Calculated properties

Q: What does rev-vdW-DF2 give for atomic hydrogen on the aluminum/rhodium-terminated RhAl(110) surface precovered with chlorine at 3.0 atoms/nm² (in-plane cell area 1.01 nm²) (remark: this method missed its lab check on clean surfaces)?
A: The formation energy relative to H$_2$(g) is -0.53 eV and the weakening of adsorption relative to the clean surface (positive if weaker) is -0.04 eV.

Q: What does r2SCAN+rVV10 on rescaled r2SCAN geometries give for interstitial C in PtAl2 (space group Fm-3m) (most stable site, C taken from diamond) (remark: not checked against measurements; the lowest interstitial has a host atom off its site, which may take a high barrier to reach; in the undisturbed crystal it would dissolve less, bind to vacancies more strongly and perhaps move faster)?
A: The energy of solution ΔE$_{sol}$ (ZPE not included) is 2.17 eV.

Q: What does r2SCAN on r2SCAN+rVV10 geometries give for an N atom (bonded to 2 C and Hf, and to Si of the surface) of intact adsorbed Hf(NMe2)4 on amorphous Si$_3$N$_4$ terminated with 4.3 F and 4.3 NH per nm² (surface concentration Γ = 0.86 nm⁻²) (remark: one small patch, and a learned potential made the glass; the surface is metastable, as it has a lower form)?
A: The Bader effective charge of nitrogen in the ground state is -1.42 e, the QTAIM charge of N in the presence of the core hole, including the hole's charge is -1.28 e and the change in adsorbate Bader electron population from the ground state to the core-hole state (overestimates electron transfer) is 0.16.

Q: What does HSE06 on r2SCAN geometries give for a Zn atom (bonded to 4 O at 1.90 to 2.00 Å) in amorphous multicomponent oxide with In, Ga and Zn cations in a mole ratio of 1:4:1 (melt-quench model no. 6, without defects) (remark: such values missed their lab check; a learned potential made the glass)?
A: The ⁶⁷Zn NMR quadrupolar coupling parameter C_Q is -13.6 MHz.

Q: What does DFT-PBEsol give for the band of the rock of CH3 bonded to Si (the 3rd highest in wavenumber of 3 such; one mode per cell) at the reacting site after the step SiMe3(NMe2) → SiMe3* + NMe2* on bare Al(111) (1.1 nm² cell) (remark: not checked against measurements; the product may have lower forms)?
A: The IR intensity per cell with the field normal to the surface is 0.0 km/mol.

Task: estimate the TASK result for Si replacing Hf near the interface of an amorphous HfO$_2$ layer on amorphous SiO$_2$ (d = 0.3 Å from interface 2 into a-HfO$_2$, local coordination 7 × O) (remark: one site in one model; involves a charge at which the stack's own anions bond to each other; not converged with the cell's size; the same calculation in HSE06 missed its lab check).
Answer: effective electron correlation energy, U_eff, of the defect in charge state +1 -0.57 eV

Task: estimate the rev-vdW-DF2//r2SCAN+rVV10 result for the ligand transfer F* + Ga(CH3)3 → CH3* + GaF(CH3)2, which hands CH3 to a top Zn atom (originally bonded to 4 F and 1 O) on fluorinated wurtzite ZnO(10$\bar{1}$0) with 11.9 F/nm² (surface area of 1.34 nm² per cell) (remark: not checked against measurements; the surface is metastable, as it has a lower form).
Answer: energy of the deepest well located, relative to the separated reactants -1.26 eV and ΔE (most strongly bound state found → separated products) 1.40 eV

Task: estimate the ωB97M-V/SMD//B3LYP-D4 result for Zr–O bond cleavage in the zirconium silicate cluster model Zr(OSiH$_3$)$_2$(OH)–OSiH$_3$ by HF with H$_3$O⁺ in aqueous solution (route starting with metal binding of the new group, in 1 M pre-associated etchant with 3 extra explicit solvent waters) (remark: this method missed its lab check; the metal has fewer neighbors than in many solids, so may react far more easily than its film; the metal may hold too few waters; ωB97M-V's barriers on metals are below measured ones; forms with a further bridge, which can be much lower, were left out).
Answer: ΔG‡ component at 25 °C from the electronic energy in vacuum -4.7 kJ mol⁻¹, continuum solvation correction ΔΔG_solv to the free-energy barrier at 25 °C 30.1 kJ mol⁻¹, vibrational zero-point term in the activation Gibbs energy at T = 25 °C -0.1 kJ mol⁻¹, thermal enthalpy term ΔH‡_therm of the Gibbs energy of activation at 25 °C -0.2 kJ mol⁻¹ and entropic barrier −TΔS‡ at 25 °C 3.7 kJ mol⁻¹

Q: What does DFT-r2SCAN give for Br$_{i}$ in IrSi (space group No. 62) (alternative low-energy Br site with 4 Ir + 5 Si neighbours, host Si/Ir atoms pushed off their lattice sites, 1.07 Å from the closest ideal Ir site)?
A: The shortest bromine-iridium distance is 2.50 Å, the shortest bromine-silicon distance is 2.51 Å and the separation between the bromine atom and the closest vacant silicon lattice site is 1.4 Å.

Q: What does HISS give for F$_{O}$ in monoclinic ZrO$_2$ (at the O site with 3 Zr neighbors (average distance 2.09 Å), spin moment 0 μB in the +1 charge state and 1 μB in the 0 charge state)?
A: The mass-weighted atomic displacement between the relaxed +1 and 0 charge states is 1.64 amu^½ Å and the maximum atomic displacement between charge states +1 and 0 is 0.19 Å.

Task: estimate the HSE06 ΔSCF on r2SCAN geometries result for an O atom (of a hydroxyl; neighbours Zn at 2.04 Å (which has 5 O), Zn at 2.08 Å (4 O), In at 2.26 Å (5 O); H at 0.989 Å; 0.99 Å from the defect) at interstitial H (charge -1; as a hydroxyl; nearest metals Zn at 2.4 Å, Zn at 2.5 Å, In at 2.7 Å, In at 2.9 Å and In at 3.0 Å) in amorphous In-Ga-Zn oxide (In:Ga:Zn = 2:1:2) (remark: a learned potential made the glass; it may ionize in a larger cell; metals trap two of the electrons, and in HSE06 such forms are almost never as stable as charge +1; includes a lasting rearrangement of the glass; without the cell's charged background, about 0.2 eV higher per unit of positive charge).
Answer: oxygen 1s core-level binding energy minus its mean value in the film without defects 0.58 eV

Q: What does RPBE//rev-vdW-DF2 give for the reaction SiH3Br* → SiH3* + Br* on Si/Ti-terminated C54-TiSi2(131) (axes a < b < c) (remark: the saddle has no imaginary mode on a rigid slab; it probably has a faster way to split; the saddle is mainly another motion than the bond's breaking)?
A: The forward barrier E$_a$,fwd, referenced to the adsorbed reactant is 0.51 eV and the apparent activation energy relative to the gas-phase reactant is -0.25 eV.

Q: What does DFT-PBEsol give for substitutional Al at the Σ5(310)[001] symmetric tilt grain boundary in fcc Cu (one Al atom per 0.20 nm² of GB area, tension normal to the GB at 0 K, lateral lattice parameters fixed, 40-site bicrystal, minimum width 3.6 Å, GB spacing 12 Å) (remark: not checked against measurements; usually a few % past an instability)?
A: The maximum normal stress in a first-principles tensile test is 20.2 GPa.

Q: What does RPBE give for interfacial diffusion of C at the Mo(110)/TaN(0001) coincidence interface with Ta-terminated WC-type TaN (surface cell ratio 15:14, misorientation 0.4°, ε1 = 1.4% and ε2 = -0.7% in TaN) (remark: the same calculation in r2SCAN missed its lab check; an idealized interface)?
A: The activation energy for diffusion along [$\bar{1}$11] (including any defect formation energy) is 2.77 eV, the activation energy for diffusion along [1$\bar{1}$2] (including any defect formation energy) is 2.77 eV, the activation energy difference relative to bulk diffusion, along the easiest direction is 1.53 eV and the Q$_{gb}$,min − Q$_{bulk}$ + E$_{seg}$ is -0.47 eV.

Q: What does r2SCAN with a full core hole give for an O atom (of a hydroxyl; neighbours Ga at 1.85 Å (which has 4 O), In at 2.12 Å (6 O); H at 1.019 Å; 1.02 Å from the defect) at interstitial H (charge +1; as a hydroxyl; nearest metals Ga at 2.4 Å, Ga at 2.5 Å, In at 2.5 Å, Ga at 2.7 Å and Ga at 3.3 Å) in a-InGaO (In:Ga = 1:5) (remark: such values missed their lab check; a learned potential made the glass)?
A: The O K-edge absorption onset shift relative to the same atom without the defect is 1.31 eV and the centre-of-gravity shift of the O K-edge absorption spectrum with respect to the same atom in the defect-free cell is 1.26 eV.

Q: What does DFT-r2SCAN give for a Zn atom (bonded to 4 O; 2.32 Å from the defect) at an O vacancy holding two H (charge 0; as two H on metals; the missing O was bonded to 1 In and 2 Ga; nearest metals Ga at 2.0 Å, Ga at 2.2 Å, In at 2.7 Å, In at 3.4 Å and In at 3.6 Å) in amorphous multicomponent oxide with In, Ga and Zn cations in a mole ratio of 3:1:1 (remark: such values missed their lab check; a learned potential made the glass)?
A: The ⁶⁷Zn NMR quadrupolar coupling parameter C_Q is -33.2 MHz and the asymmetry parameter η of the electric field gradient tensor is 0.47.

Task: estimate the LAK on r2SCAN geometries result for a Ga atom (bonded to 5 O; 3.42 Å from the defect) at interstitial H (charge -1; as a hydroxyl; nearest metals Ga at 2.3 Å, Zn at 2.4 Å, Ga at 2.6 Å, Ga at 3.1 Å and Zn at 3.2 Å) in amorphous Ga-Zn oxide (Ga:Zn = 5:1) (remark: such values missed their lab check; a learned potential made the glass; metals trap two of the electrons).
Answer: C_Q(⁷¹Ga) -26.7 MHz

Task: estimate the r2SCAN+rVV10//rev-vdW-DF2 result for HI on Si-precovered (9.8 nm⁻²), Si-terminated NbSi$_2$(10$\bar{1}$2) (in-plane cell area 1.53 nm²) (remark: the same calculation in rev-vdW-DF2 missed its lab check on clean surfaces; an adsorbed state may be short-lived).
Answer: E$_{ad}$ (negative = bound) -0.34 eV

Q: What does DFT-PBEsol give for the band of the bend of CH bonded to two C and Mo (mixed with the C-C stretch of CH bonded to two C and Mo; bend of CH bonded to two C and two Mo; the highest in wavenumber of 3 such; one mode per cell) at the reacting site after the step C5H5* → C5H4* + H* (earlier: Cp is adsorbed alone) on bare Mo(110) (1.1 nm² cell) (remark: not checked against measurements; the product may have lower forms)?
A: The IR intensity per cell with the field normal to the surface is 0.8 km/mol.

Task: estimate the DFT-HSE06 result for the S$_{Ge}$–O$_{i}$ center in Ge (at the measured lattice, charge +1, spin 1/2, about C1 symmetry, nucleus: Ge with 3 Ge at 2.43 to 2.45 Å, with the most spin) (remark: the isotropic part lacks core polarization).
Answer: ⁷³Ge Fermi contact hyperfine interaction -179 MHz and uniaxial part (A∥ − A$_{iso}$)/2 of the Ge-73 hyperfine tensor -20.3 MHz

Q: What does binary-encounter-Bethe (BEB) theory on G0W0 levels//ωB97X-D3(BJ) give for gaseous pyrrole (remark: this method missed its lab check)?
A: The peak total electron-impact ionisation cross-section is 12.1 Å².

Task: estimate the r2SCAN+rVV10 result for initially bare W(100), after adsorbing 20.0 F per nm² (0.80 nm² cell) (remark: a rebuilt layer, which a real surface needn't reach; r2SCAN+rVV10's magnetism here may be an artefact).
Answer: mean atoms-in-molecules (AIM) charge by Bader partitioning for added F with W coordination number 2 -0.68 e and average F–W bond length of added F bonded to 2 W 2.110 Å

Task: estimate the r2SCAN+rVV10 result for a gain peak (mostly the C-H stretch of CH3 bonded to N) in the infrared difference spectrum (after less before, reacting groups only, field normal to the surface, 20 cm-1 line width) of the step Hf-O-H* + Zr(NMe2)4 → Hf-O-Zr(NMe2)3* + HNMe2 (earlier: HfCl4 binds at O-H and loses Cl as HCl, then H2O replaces the grafted group's Cl with OH, releasing HCl (three times)) on hydroxylated α-cristobalite SiO$_2$(101) (single silanols, 4.9 OH/nm²) (in-plane cell area of 1.6 nm²) (remark: such values missed their lab check in r2SCAN+rVV10; the product may have lower forms).
Answer: vibrational frequency in the harmonic approximation 3013 cm^-1

Q: What does CCSD(T)//ωB97X-D3(BJ) give for the gas-phase dissociative ionization e⁻ + CHF2CF2CHF2 → CHF2CF2CF2 + H⁺ + 2 e⁻ (parent molecule: 1,1,2,2,3,3-hexafluoropropane)?
A: The thermodynamic threshold energy at 0 K is 17.99 eV.